RPBE on rescaled r²SCAN geometries run on CuAl₂ (No. 140), Cl-O complex (off-center substitutional Cl at the Al site, interstitial O), θ-phase supercell with 96 sites, d(Cl–O) = 4.26 Å, no host neighbors in common, Cl–Al CN = 3, O–Al CN = 4 (remark: not checked against measurements; the lone Cl has another site of nearly the same energy; may include binding to the vacancy beside Cl) finished: binding energy (positive for attraction) = 0.169 eV